Computed values

monoclinic SnS2O8 in C2/m was studied in r2SCAN+rVV10, where its volume equals 12.7 Å³ per atom.
InGa2Al3As6 in P3m1 (+1.6% uniaxial strain along [11-20]) was studied in MACE-MPA-0+D3(BJ) (machine-learned potential), where its volume equals 23.9 Å³ per atom.